Computed values

Within LDA, the (001) face of SrIrSi in P2_13, cubic (slab thickness = 9.7 Å) (remark: doubtful: it includes the strain energy of another functional's geometry) is found to have a surface energy of 1.28 J/m2. Neutral V_N (site 2 of 5) in GaAl3N4 in P-1, triclinic (32-atom supercell, elemental reference states) was studied in PET-OMat-S (machine-learned potential), where its defect formation energy equals 4.44 eV. Within HSE06, Cd5SeTe4 in Imm2, orthorhombic is found to have a lattice constant a of 4.584 Å, a lattice constant b of 22.93 Å, a lattice constant c of 6.468 Å, a density of 5.627 g/cm³, a mean distance to the nearest neighbour of 2.771 Å and a shortest distance between two atoms of 2.675 Å. Neutral N_i in YSc5S6 in C2/m, monoclinic (36-atom supercell, elemental reference states) was studied in r2SCAN, where its defect formation energy equals -0.01 eV. Within r2SCAN, BeHgS2 in R3m, rhombohedral is found to have a lattice constant a of 3.751 Å and a lattice constant c of 19.34 Å. The (010) face of CaBi2O4 in Fdd2, orthorhombic (slab thickness = 6.0 Å) was studied in HISS+SOC, where its calculated band gap equals 3.54 eV. Within r2SCAN+SOC, Zn_Mg (next to 4 Au, 4 Ir and 6 Mg) in Mg3IrAu2 in P4/mmm, tetragonal (1 of 12 replaced) is found to have a density of states within about 0.4 eV of the Fermi level of 0.299 states/eV per atom. A neutral P vacancy (site 4 of 7) in In3Ga5P7As in Cm (32-atom cell, from the pure elements) was studied in LDA (remark: doubtful: it includes the strain energy of another functional's geometry), where its defect formation energy equals 3.04 eV. Within r2SCAN, a (100) film of Ni2AgSn (about 9 Å thick ({0001} on the underlying hexagonal axes), with Sb for the outermost Sn) is found to have a density of states within about 0.2 eV of the Fermi level of 0.636 states/eV per atom. Within WC, YBiO3 in R3c, rhombohedral (remark: doubtful: it includes the strain energy of another functional's geometry) is found to have an energy of formation of -2.42 eV/atom. Within PBEsol, Sn2SiTe2SeS in Cm, monoclinic is found to have a volume of 32.2 Å³/atom. Sb_As (site 1 of 2) in a sheet of As3Se4 (1 of 12 replaced) was studied in GAM, where its work function equals 4.29 eV. Within PBEsol, the (100) surface of Si2C in I-4m2 (9.7 Å film) (remark: doubtful: the k-mesh, or the interpolation on it, may be too coarse) is found to have a work function of 4.61 eV. Within WC, Mn_Ag (site 1 of 2) in BeAg2SiSe4 in I-4, tetragonal (25% Mn-doped) is found to have a calculated widest gap near the Fermi level of 0.739 eV and a calculated gap between filled and empty levels of 0.000 eV. CuO in Fm-3m was studied in PBEsol, where its bulk modulus equals 206 GPa. Within vdW-DF3-opt1, the (111) face of SrTl3 in Pm-3m, cubic (slab thickness = 11.3 Å) (remark: doubtful: the cells may differ in a second way, such as a distortion that only some of them made, so their differences needn't come from the stated change) is found to have a work function of 3.52 eV. Within r2SCAN, Bi_Pt in PtSbTe in P2_13, cubic (1 of 8 replaced) is found to have a substitution energy of 2.20 eV. Within optPBE-vdW, neutral Pt_Ni in MoPtPdNi in P4mm, tetragonal (32-atom supercell, elemental reference states) (remark: doubtful: it includes the strain energy of another functional's geometry) is found to have a defect formation energy of -0.06 eV. The (100) face of La5CoAu2 in Pbam, orthorhombic (slab thickness = 4.5 Å) was studied in HSE06, where its calculated band gap equals 0.00 eV. Within GAM, the (0001) face of Ti2VMo2 in R-3m, rhombohedral (slab thickness = 4.5 Å) is found to have a work function of 3.39 eV. Neutral V_Pb (next to 3 S and 3 Te) in Pb2STe in P-1, triclinic (32-atom supercell, elemental reference states) was studied in r2SCAN (remark: doubtful), where its defect formation energy equals 2.06 eV. Zr6GeSb2 in P-62m, hexagonal was studied in HSE06, where its calculated band gap equals 0.00 eV. TiCr2MnO8 in Cm was studied in PET-OMat-S (machine-learned potential), where its transverse speed of sound in a polycrystal equals 3.993 km/s and its elastic Debye temperature equals 586.2 K. The (110) face of VWMoRu in F-43m, cubic (slab thickness = 6.5 Å) was studied in r2SCAN, where its surface energy equals 2.97 J/m2. Within r2SCAN+rVV10, the (11-20) face of CaMg2AsSb in P3m1, trigonal (slab thickness = 11.2 Å) is found to have an ionization energy of 4.60 eV. Within LDA, TiNb2Mo in F-43m, cubic is found to have a volume of 16.2 Å³/atom. Within HSE06, O_F (4-fold site) in Na2ScAgF6 in R3, rhombohedral (1 of 24 replaced) is found to have a calculated widest gap near the Fermi level of 2.570 eV, a calculated gap between filled and empty levels of 2.570 eV, a net spin moment of the cell of 1 μB and a largest spin moment on one atom of 0.644 μB. Within HSE06, neutral V_N in Mg2La2Sb2N in I4/mmm, tetragonal (35-atom supercell, elemental reference states) (remark: doubtful: it includes the strain energy of another functional's geometry) is found to have a defect formation energy of 2.04 eV. Within PBEsol, the (001) face of Rb2CdCl2Br2 in I4/mmm, tetragonal (slab thickness = 8.4 Å) is found to have a surface energy of 0.08 J/m2. Within r2SCAN, the (11-20) face of Zr4CSb2As in P-3m1, trigonal (slab thickness = 7.2 Å) is found to have a work function of 4.07 eV. Within SevenNet-l3i5 (machine-learned potential), Cr substituting for Hg in Cu2HgSnTe4 in I-42m (1 in 4) is found to have a substitution energy of 0.39 eV. Pb2Sn2SeTe2S in Pm, monoclinic was studied in PET-OMat-S (machine-learned potential), where its volume equals 31.5 Å³/atom.